Simulation summary

We ran DFT-r2SCAN on Zr₂C (R-3m, No. 166) and found that its bulk modulus is 123 GPa.
We ran r²SCAN+U on Pu2TiF8 (C2/m) and found that its net magnetic moment is 0.00 μB per atom.
When Nb₂Rh₉Cu (P4/mmm, No. 123) is calculated with DFT-r2SCAN, the unscreened plasma energy of free electrons is 4.94 eV, the least unscreened plasma energy over polarisations is 4.09 eV, the lowest plasmon is 9.71 eV, the plasmonic quality −ε1/ε2 at 633 nm is 0.18, the sunlight absorbed by an opaque piece is 30 % and the daylight through a 10 nm film is 10 %.
When LaHfFe₁₀ (Pmmm, No. 47) is calculated with DFT-r2SCAN, the states at the Fermi level is 0.65 per eV per atom.